Simulation summary

crystal  space group  case  functional  remark  result
hexagonal MnNiSi  -  -  PBEsol+SOC  -  electronic DOS in a window of about ±0.2 eV centered on the Fermi energy 0.599 states/eV per atom; maximum spin magnetic moment on a single atom 2.272 μ_B; maximum on-site orbital magnetic moment (absolute value) 0.011 μ_B
Au4 Cu1 Ga2 Zn1  P4/mmm, #123  -  BLYP  -  electronic DOS in a window of about ±0.2 eV centered on the Fermi energy 0.295 states/eV per atom
In1 Ru4 Sc5  P4/mmm, #123  -  HSEsol+SOC  -  electronic DOS in a window of about ±0.2 eV centered on the Fermi energy 0.413 states/eV per atom
ordered Zr₁.₅Ti₁.₅Pb  P6̄m2, #187  -  DFT-LDA  -  electronic DOS in a window of about ±0.2 eV centered on the Fermi energy 1.102 states/eV per atom
C2 Hf5 P2 Zr1  Amm2, #38  +3% biaxial (100) strain at constant perpendicular cell length  DFT (PBEsol)  -  electronic DOS in a window of about ±0.2 eV centered on the Fermi energy 0.380 states/eV per atom; energy difference ΔE with respect to the unstrained lattice 34.40 meV per atom; average in-plane stress (tensile positive) 10.90 GPa
Eu1 O6 Sr1 Ti2  I4̄2m, #121  -  DFT (PBEsol)  -  electronic DOS in a window of about ±0.2 eV centered on the Fermi energy 1.070 states/eV per atom; spin polarisation near the Fermi level 86.95 %; maximum spin magnetic moment on a single atom 6.430 μ_B
C1 Ge1  P6̄m2, #187  -  DFT-LDA  -  electronic DOS in a window of about ±0.2 eV centered on the Fermi energy 0.365 states/eV per atom; mean Fermi velocity ⟨vF⟩ 10.27 10⁵ m/s
Al1 B2  P6/mmm, #191  constrained to the MgB₂ lattice  WC  -  electronic DOS in a window of about ±0.2 eV centered on the Fermi energy 0.145 states/eV per atom
Al2 C3 W5  R3̄m, #166  -  DFT (PBEsol)  -  electronic DOS in a window of about ±0.2 eV centered on the Fermi energy 0.615 states/eV per atom
ordered Rb₀.₅K₀.₅O₃  C2/m, #12  -  rMS-RPBEl  -  electronic DOS in a window of about ±0.2 eV centered on the Fermi energy 1.600 states/eV per atom
Co5 Ta1 Zn4  P4/mmm, #123  -  vdW-DF-cx  -  electronic DOS in a window of about ±0.2 eV centered on the Fermi energy 1.064 states/eV per atom; spin polarisation near the Fermi level -48.99 %; maximum spin magnetic moment on a single atom 1.058 μ_B
Ba2 O6 Ta1 Ti1  Fm3̄m, #225  P = 1.5 GPa  DFT (PBEsol)  -  electronic DOS in a window of about ±0.2 eV centered on the Fermi energy 0.205 states/eV per atom
Fe1 Pd2 Se2  Ibam, #72  uniaxial [010] strain of -1.6%  DFT (PBEsol)  -  electronic DOS in a window of about ±0.2 eV centered on the Fermi energy 0.513 states/eV per atom; maximum spin magnetic moment on a single atom 0.000 μ_B; energy difference ΔE with respect to the unstrained lattice 1.894 meV per atom; uniaxial stress (+ tensile, − compressive) -2.730 GPa
Al1 Ga2 Ni6  C2/m, #12  -  r2SCAN+rVV10  -  electronic DOS in a window of about ±0.2 eV centered on the Fermi energy 0.769 states/eV per atom
monoclinic BaBiO₃  C2/m, #12  +5.4% [010]/[100] shear strain  BLYP  -  electronic DOS in a window of about ±0.2 eV centered on the Fermi energy 0.142 states/eV per atom; energy difference ΔE with respect to the unstrained lattice 6.091 meV per atom; τ 1.941 GPa
Co5 P2 Y2  P4/mmm, #123  +3% equibiaxial strain in (001)  DFT (PBEsol)  -  electronic DOS in a window of about ±0.2 eV centered on the Fermi energy 0.742 states/eV per atom; spin polarisation near the Fermi level -34.49 %; maximum spin magnetic moment on a single atom 0.451 μ_B; energy difference ΔE with respect to the unstrained lattice 18.68 meV per atom; average in-plane stress (tensile positive) 6.852 GPa
Cr1 Fe5 Tl2  I4/mmm, #139  -  PBEsol+SOC  -  electronic DOS in a window of about ±0.2 eV centered on the Fermi energy 0.814 states/eV per atom; maximum spin magnetic moment on a single atom 2.429 μ_B; maximum on-site orbital magnetic moment (absolute value) 0.063 μ_B
Ir1 Mn1 Mo1 Ta1  F4̄3m, #216  -  SCAN  doubtful  electronic DOS in a window of about ±0.2 eV centered on the Fermi energy 0.695 states/eV per atom; mean Fermi velocity ⟨vF⟩ 2.885 10⁵ m/s; spin polarisation near the Fermi level 83.25 %; maximum spin magnetic moment on a single atom 3.485 μ_B
Ag3 Co2 Ni1  P3m1, #156  -1% equibiaxial strain in (0001)  DFT (PBEsol)  -  electronic DOS in a window of about ±0.2 eV centered on the Fermi energy 0.997 states/eV per atom; spin polarisation near the Fermi level -68.43 %; maximum spin magnetic moment on a single atom 1.755 μ_B; average in-plane stress (tensile positive) -3.444 GPa
As2 In4 Sr1  C2/m, #12  -  WC  -  electronic DOS in a window of about ±0.2 eV centered on the Fermi energy 0.385 states/eV per atom
Ag1 Ru1  Pm3̄m, #221  -  DFT-LDA  -  electronic DOS in a window of about ±0.2 eV centered on the Fermi energy 1.363 states/eV per atom; mean Fermi velocity ⟨vF⟩ 3.931 10⁵ m/s
Bi1 Hf1 Zn1  I4/mmm, #139  -  r2SCAN-L  -  electronic DOS in a window of about ±0.2 eV centered on the Fermi energy 0.463 states/eV per atom
Al2 Se1 Te1 Zr2  P4mm, #99  -1% equibiaxial strain in (110)  revTPSS  -  electronic DOS in a window of about ±0.2 eV centered on the Fermi energy 0.683 states/eV per atom; energy difference ΔE with respect to the unstrained lattice 1.275 meV per atom; average in-plane stress (tensile positive) -0.783 GPa
Ni2Pd4Ge3  Amm2  -1% biaxial strain in the (001) plane  DFT (PBEsol)  -  electronic DOS in a window of about ±0.2 eV centered on the Fermi energy 0.316 states/eV per atom; energy difference ΔE with respect to the unstrained lattice 1.345 meV per atom; average in-plane stress (tensile positive) -1.407 GPa
Ga1 Ru1 U1  P6̄2m, #189  uniaxial [0001] strain of +1.5%  DFT (PBEsol)  -  electronic DOS in a window of about ±0.2 eV centered on the Fermi energy 1.774 states/eV per atom; spin polarisation near the Fermi level 51.43 %; maximum spin magnetic moment on a single atom 1.310 μ_B; energy difference ΔE with respect to the unstrained lattice 1.078 meV per atom; uniaxial stress (+ tensile, − compressive) 1.663 GPa
Cr1 N4 V3  R3̄m, #166  -  PBEsol+SOC  doubtful  electronic DOS in a window of about ±0.2 eV centered on the Fermi energy 0.755 states/eV per atom; maximum spin magnetic moment on a single atom 2.057 μ_B
Ru2RhAl4  R-3m  -  DFT-LDA  -  electronic DOS in a window of about ±0.2 eV centered on the Fermi energy 0.412 states/eV per atom
B2 Fe2 Mn1  P4/mbm, #127  -  DFT (PBEsol)  -  electronic DOS in a window of about ±0.2 eV centered on the Fermi energy 0.834 states/eV per atom; spin polarisation near the Fermi level -6.05 %; maximum spin magnetic moment on a single atom 1.705 μ_B; magnetocrystalline anisotropy energy E_MCA (positive favors an easy axis) -0.026 meV per atom; magnetocrystalline anisotropy constant K (K > 0 for an easy axis) -0.498 MJ/m³; atomic orbital magnetic moment (most magnetic element) 0.031 μ_B
WCrNi  Imma  -2% biaxial strain in the (010) plane  DFT (r2SCAN)  -  electronic DOS in a window of about ±0.2 eV centered on the Fermi energy 1.066 states/eV per atom; average in-plane stress (tensile positive) -9.112 GPa
AsP3  R3m  -2.25% biaxial strain in the (0001) plane, other dimensions held  rev-vdW-DF2  -  electronic DOS in a window of about ±0.2 eV centered on the Fermi energy 0.225 states/eV per atom; mean Fermi velocity ⟨vF⟩ 6.211 10⁵ m/s; average in-plane stress (tensile positive) -4.015 GPa
Ba1 Ni2 Si1  Pmmn, #59  -  WC  -  electronic DOS in a window of about ±0.2 eV centered on the Fermi energy 0.479 states/eV per atom
Fe1 Mn1 Mo1 Zn1  F4̄3m, #216  -4.5% equibiaxial strain in (001)  vdW-DF2  -  electronic DOS in a window of about ±0.2 eV centered on the Fermi energy 1.082 states/eV per atom; mean Fermi velocity ⟨vF⟩ 2.196 10⁵ m/s; spin polarisation near the Fermi level -49.86 %; maximum spin magnetic moment on a single atom 1.137 μ_B; magnetocrystalline anisotropy energy E_MCA (positive favors an easy axis) 0.129 meV per atom; magnetocrystalline anisotropy constant K (K > 0 for an easy axis) 1.680 MJ/m³